Calculated properties

Formula	Space group	System	Theory	Remark	Q (V_Mo mechanism, equilibrium, Mo-rich, from the most stable site) [eV]	Activation energy for Mo-vacancy-mediated diffusion at equilibrium under C-rich conditions, referenced to the most stable site [eV]
Mo2C	Pbcn	dissolved Si, rich limits set by the pure elements or spontaneous vacancies, ignoring other compounds	PBEsol on r2SCAN geometries	the same calculation in r2SCAN missed its lab check	5.27	4.97